Calculated properties

harmonic transition-state theory on rev-vdW-DF2 run on the reaction Hf(NH)F4* → Hf(HF)NF3* on Hf/N-terminated HfN(100) (remark: this method missed its lab check on barriers; no saddle, and the path may rise further) finished: log10 of the rate constant of the forward reaction in s⁻¹ at 200 °C = -22.5, log10 of the rate constant of the forward reaction in s⁻¹ at 300 °C = -16.1, log10 of the rate constant of the forward reaction in s⁻¹ at 400 °C = -11.5, log₁₀ of the backward rate constant k_b (s⁻¹) at 300 °C = 7.6
PBEsol run on bare Ge(100), with buckled dimers (p(2×2)), band of the antisymmetric N-C stretch of CH3 bonded to N (one mode per cell) at the reacting site after the step SiMe3(NMe2) → SiMe3* + NMe2*, 1.3 nm² cell (remark: the product may have lower forms) finished: mean bond distance of the stretching bonds = 1.445 angstrom
DD-r2SCAN run on beta-Ga2O3, Ir_Ga center, at the Ga site with 6 O neighbors (average distance 2.00 Å), spin moment 1 μB in the +1 charge state and 0 μB in the 0 charge state finished: mass-weighted displacement ΔQ between charge states +1 and 0 = 1.28 amu^½ Å, maximum atomic displacement between charge states +1 and 0 = 0.08 angstrom
ωB97X-D3(BJ) run on transition structure for formation of SiH2(CH2CH3)2 and Zn(C2H5)I via gas-phase ligand exchange of SiH2ICH2CH3 with Zn(C2H5)2, on the singlet surface finished: length of the breaking Si–I bond = 2.64 angstrom, Mayer bond order of the breaking Si–I bond = 0.73, length of the breaking Zn–C bond = 2.09 angstrom, Mayer bond order of the breaking Zn–C bond = 0.58, Si···C separation in the nascent bond = 2.37 angstrom, MBO(Si···C) for the bond being formed = 0.47
r²SCAN run on Ir in Fm-3m, No. 225, (111) cleavage through a layer of substitutional S on Ir sites, Γ_S = 3.91 nm⁻² (1 per 4 primitive 2D cells), cell charge q = 0, cleaved between atomic planes spaced by 2.22 Å finished: cohesive stress at a rigid separation of 0.25 Å = 28.6 GPa, cohesive stress at a rigid separation of 0.45 Å = 32.8 GPa, cohesive stress at a rigid separation of 0.65 Å = 30.1 GPa, cohesive stress at a rigid separation of 0.9 Å = 23.7 GPa, cohesive stress at a rigid separation of 1.4 Å = 12.3 GPa, cohesive stress at a rigid separation of 2.2 Å = 3.74 GPa
r2SCAN+rVV10 run on a shorted capacitor of wurtzite Zn0.67Mg0.33O (0001) between Al-ended CoAl(001) electrodes, 8 cation planes thick, ordered alloy with zigzag chains of the rarer cation, CsCl-type CoAl strained to fit the film, single domain, planes counted from the interface that the polarization points away from (remark: not checked against measurements; an interface reacted) finished: Fermi-level density of states of cation layer 7 = 0.011 per eV per cation, Fermi-level density of states of cation layer 8 = 0.040 per eV per cation
LAK on r2SCAN geometries run on amorphous Ga-Zn oxide (Ga:Zn = 1:5), O atom (bonded to 1 Ga and 3 Zn; 2.54 Å from the defect) at an O vacancy (charge +2; the missing O was bonded to 1 Ga and 2 Zn; nearest metals Ga at 1.8 Å, Zn at 2.1 Å, Zn at 2.5 Å, Zn at 3.2 Å and Zn at 3.6 Å) (remark: such values missed their lab check; a learned potential made the glass) finished: ¹⁷O quadrupole coupling constant (C_Q) = 2.69 MHz
PBEsol on r2SCAN geometries run on P on Zr's site in amorphous ZrB2, mean over sites (remark: not checked against measurements; a learned potential made the glass; some hops end in hardly any well; sites were chosen for an easy hop of the host's atom) finished: activation barrier for a jump into an adjacent vacant Zr site = 0.49 eV